Calculated properties

shorted metal-ferroelectric-metal structure of Pca2_1 Hf0.5Zr0.5O2(001) with Mo(110) as top and bottom electrodes, 8 cation planes thick, ordered alloy, bcc Mo strained to fit the film, abrupt single-domain model, polarization counted from cubic fluorite, with Y in place of all the outermost cations and 1/2 O removed for each outermost cation at its top interface, polarized away from the top interface, at the interface that the polarization points toward / r²SCAN+rVV10 (remark: not checked against measurements; the film reconstructed here) / N_contacts/A for Zr(film)–Mo(electrode) 13.9 per nm² / closest Zr(film)···Mo(electrode) contact 2.83 Å / average contact length d_avg from zirconium in the film to molybdenum in the electrode 3.23 Å